With r²SCAN, we obtain for SrCr4S7 in P21, monoclinic an energy above hull of 28 meV/atom, a cohesive energy of 4.29 eV/atom and a density of 3.81 g/cm³.
Calculations on potassium hexafluorocobaltate(III) (K3CoF6) in C2/m, monoclinic with r2SCAN+U yield an energy above hull of 6 meV/atom and a density of 2.96 g/cm³. As measured, K3CoF6 (cubic, Fm-3m) has a density of 3.11 g/cm³.